DFT results

When Mg4Sc2N in I4/mmm is calculated with DFT-PBEsol (remark: without LO-TO splitting), the highest Γ-point phonon frequency is 632 1/cm. We ran DFT-PBEsol on HfTaGe in I4/mmm (remark: without LO-TO splitting) and found that its highest Γ-point phonon frequency is 239 1/cm. When LaPb2TaO6 in I4/m is calculated with DFT (r2SCAN) (remark: without LO-TO splitting), the highest Γ-point phonon frequency is 789 1/cm. When CuGeSe2 in R-3m is calculated with PET-OMAD-S (machine-learned potential) (remark: without LO-TO splitting), the highest Γ-point phonon frequency is 195 1/cm. When ordered Sn0.125Si0.875 in I-42m is calculated with DFT (r2SCAN) (remark: without LO-TO splitting), the highest Γ-point phonon frequency is 506 1/cm. We ran MACE-MPA-0 (machine-learned potential) on In2BAl2P5 in I-4m2 (remark: without LO-TO splitting) and found that its highest Γ-point phonon frequency is 454 1/cm. We ran PET-OMAD-S (machine-learned potential) on TaW3Si8 in C2/m (remark: without LO-TO splitting) and found that its highest Γ-point phonon frequency is 408 1/cm. We ran EAM (force field) on CoPtPd2 in Pmm2 (remark: without LO-TO splitting) and found that its highest Γ-point phonon frequency is 234 1/cm. We ran hybrid DFT (HSE06) on Ta8Ru3Zn in P4/mmm (remark: without LO-TO splitting) and found that its highest Γ-point phonon frequency is 217 1/cm. When HfZrAg in P4/mmm is calculated with DFT-PBEsol (remark: without LO-TO splitting), the highest Γ-point phonon frequency is 188 1/cm. When Pd5Al3 in Cmmm is calculated with PET-MAD-S 1.6 (machine-learned potential) (remark: without LO-TO splitting), the highest Γ-point phonon frequency is 355 1/cm. When Mo3InO9 in P6mm is calculated with PET-OMat-S (machine-learned potential) (remark: without LO-TO splitting), the highest Γ-point phonon frequency is 784 1/cm. When MgScPdNi in F-43m is calculated with WC (remark: without LO-TO splitting), the highest Γ-point phonon frequency is 301 1/cm. We ran MACE-MPA-0 (machine-learned potential) on Cu2InAlO4 in P2/m (remark: without LO-TO splitting) and found that its highest Γ-point phonon frequency is 655 1/cm. We ran PET-OMAD-S (machine-learned potential) on Hg3Sn3Se4Te2 in C2/m (remark: without LO-TO splitting) and found that its highest Γ-point phonon frequency is 143 1/cm. We ran DFT (r2SCAN) on NiCo2TiO6 in R3 (remark: without LO-TO splitting) and found that its highest Γ-point phonon frequency is 660 1/cm.